Calculated properties

crystal; space group; case; functional; remark; result
Si–O bond-breaking reaction of the SiO2 model cluster SiF3-OSi(OH)3 with AcOH in water; -; 1 M etchant, 3 more waters treated explicitly, associative channel; PBE0-D3(BJ)/SMD//B3LYP-D4; this method missed its lab check; "activation free energy at 25 °C (largest rise from the reactants or any earlier minimum) 53.8 kJ/mol; per-bond log10 TST rate (rate in s⁻¹) for 1 M etchant at T = 25 °C 3.4"
reaction Ru(Me-amd)2(CO)2* → Ru(CH3NC(CH3)NCH2)(Me-amd)(CO)2* + H* on Ru(0001) precovered with 10.1 H per nm²; -; 1.59 nm² cell, Me-amd: N,N'-dimethylacetamidinate; harmonic transition-state theory on r2SCAN+rVV10//rev-vdW-DF2; "the same calculation in rev-vdW-DF2 missed its lab check on clean surfaces' barriers; a stray imaginary mode, so a lower structure may lie near; the search may have missed a lower arrangement of the layer; may be too fast, as any rise to the separated fragments isn't counted"; "lg(k_fwd/s⁻¹) at 200 °C 7.9; lg(k_fwd/s⁻¹) at 300 °C 8.9; lg(k_fwd/s⁻¹) at 400 °C 9.6"
a free-standing (100) film of 6 cation layers cut from polar orthorhombic (Pca21) ZrO2; -; polar axis c, with 1 H2O taken up on each face per 26 Å² cell; PBEsol on r2SCAN+rVV10 geometries; "the same calculation in r2SCAN+rVV10 missed its lab check; the bare film is only metastable"; ΔE per adsorbed H2O with respect to the clean film (negative when adsorption is favored) -1.818 eV
bilayer of GaSe-type GaInTe2 (Te-In-Ga-Te from the bottom) on GaSe-type GaInTe2 (Te-Ga-In-Te from the bottom) in AbbA BccB stacking; -; sites labeled bottom to top, uppercase for anions and lowercase for cations; HSE06-D3(BJ) on r2SCAN+rVV10 geometries; not checked against measurements; electrostatic potential difference (vacuum above minus vacuum below) -26.5 mV
TiSi (titanium monosilicide); Pnma, No. 62; zirconium-on-titanium substitution (ZrTi), Δμi ≤ 0 and vacancy E_f ≥ 0 as the only bounds on the rich limits, no limits from other compounds; r2SCAN; not checked against measurements; "solution energy of Zr under Ti-rich conditions, relative to bulk Zr -0.03 eV; solution energy of Zr under Si-rich conditions, relative to bulk Zr -1.64 eV"
monoclinic hafnia; -; cobalt-on-hafnium substitution (CoHf), q = -2, S = 3/2, n_def = 1×10²⁰ cm⁻³, without phonon–carrier scattering, orientational average; PBEsol (partly with r2SCAN force constants) + T-matrix and Boltzmann transport; "the same calculation in r2SCAN missed its lab check on dopants that give free carriers; the defect's scattering is probably a little low; leaves out scattering by the defect's spin or reorientation; the host's anharmonic force constants fit less well than usual"; "lattice thermal conductivity κL at 200 K 16.5 W/(m·K); lattice thermal conductivity κL at 400 K 8.42 W/(m·K); lattice thermal conductivity κL at 600 K 5.85 W/(m·K)"
silicon-I; -; platinum–fluorine complex (Pt_Si–F_i), spin state with total moment 1 μB for defect charge 0 and 0 μB for defect charge -1, metastable form of the defect at charge 0; DD-r2SCAN; -; "configuration coordinate displacement ΔQ for the 0/-1 transition 1.87 amu^½ Å; peak atomic displacement for the 0/-1 charge-state pair 0.10 Å"
non-crystalline In–Ga–Zn oxide with [In]:[Ga]:[Zn] = 2:1:3; -; "O atom (bonded to 2 In and 2 Zn; 3.02 Å from the defect) at interstitial H (charge +1; as a hydroxyl; nearest metals Zn at 2.4 Å, In at 2.5 Å, Zn at 2.7 Å, In at 2.7 Å and Ga at 3.0 Å)"; r2SCAN; "such values missed their lab check; a learned potential made the glass; includes a lasting rearrangement of the glass"; "¹⁷O quadrupole coupling constant (C_Q) -3.18 MHz; ηQ 0.66"
non-crystalline In–Ga–Zn oxide with [In]:[Ga]:[Zn] = 1:1:4; -; "Zn atom (bonded to 3 O and 1 H; to 4 O without the defect; 1.66 Å from the defect) at an O vacancy holding one H (charge +1; as H on metal; the missing O was bonded to 1 In and 2 Zn; nearest metals Zn at 1.7 Å, Zn at 1.7 Å, Zn at 2.8 Å, In at 3.0 Å and In at 3.3 Å)"; LAK on r2SCAN geometries; "such values missed their lab check; a learned potential made the glass; includes a lasting rearrangement of the glass; the sign means little, as η is near 1"; ⁶⁷Zn NQCC (C_Q) -11.8 MHz
amorphous In-Ga-O with In:Ga = 1:1; -; "In atom (bonded to 6 O; to 5 O without the defect; 2.67 Å from the defect) at interstitial H (charge +1; as a hydroxyl; nearest metals In at 2.7 Å, In at 2.7 Å, In at 2.8 Å, Ga at 3.0 Å and Ga at 3.4 Å)"; r2SCAN; "such values missed their lab check, which had only other elements; a learned potential made the glass"; "C_Q (e²qQ/h) of ¹¹⁵In -274 MHz; ηQ 0.57"
bare GaN(10-10); -; "C atom (in C2H5; bonded to 3 H and C; 2.4 Å above the adsorbate-free surface's top heavy atom) of reacted AlEt3 (split into C2H5Al (on Ga and N) and 2 × C2H5 (on Ga)), coverage 1.01 per nm²"; r2SCAN ΔSCF on r2SCAN+rVV10 geometries; "not checked against measurements; other products may be lower"; "ΔEB(C 1s) relative to C bound to 3 H and C in the free Al(C2H5)3 molecule -0.85 eV; initial-state effect on the C 1s BE shift relative to the C atom bonded to 3 H and C in AlEt3 vapor 0.69 eV; ΔBE_final(C 1s) vs. C bonded to 3 H and C in gas-phase TEAL -1.54 eV"
tetragonal STO; I4/mcm, No. 140; vanadium-on-titanium substitution, charge 0, spin 1/2, about C1 symmetry, nucleus: O with 2 Ti at 1.90 to 2.00 Å and 2 Sr at 2.69 to 2.72 Å, 4.29 Å from the atom with the most spin, mean of 2 alike; HSE06; some of the distortion may be the host's own; "isotropic hyperfine parameter a for ¹⁷O -0.29 MHz; ¹⁷O anisotropic HFCC A_aniso (A∥ = A_iso + 2A_aniso) -0.51 MHz; electric quadrupole interaction constant eQV_zz/h of O-17 -1.17 MHz; quadrupolar asymmetry parameter ηQ 0.16; N↑ − N↓ in the atom's Voronoi cell 0.003 electrons; spin-up minus spin-down p occupation in the atom's PAW sphere 0.002 electrons"